First-principles data

PBEsol run on Li2NiCuO4 (space group No. 119) finished: formation energy = -1.3 eV per atom
MACE-MPA-0 (machine-learned potential) run on NbWFe2Ga4Ge4 (space group No. 121) (remark: not the ground state) finished: formation energy = -0.1 eV per atom
PBE+D3 run on GaAl2P3 (space group No. 36), 33% unlike-species pairs, Cmc21 ordering (remark: doubtful: it includes the strain energy of another functional's geometry) finished: formation energy = -0.6 eV per atom
PBE run on TbFe4P12 (space group Im-3) finished: formation energy = -0.6 eV per atom
PBE+U run on Ag3NiF6 (space group No. 225) finished: formation energy = -1.5 eV per atom
rev-vdW-DF2 run on Ge2SbBiTe5 (space group P3m1) finished: formation energy = -0.1 eV per atom
PBEsol run on Pb3ZrTi2O9 (space group No. 99) (remark: doubtful: it relaxed to a cell whose proportions differ from the given one's by over 8%) finished: formation energy = -2.5 eV per atom
PBE run on RuCuCo (space group No. 156) (remark: doubtful: it includes the strain energy of another functional's geometry) finished: formation energy = 0.2 eV per atom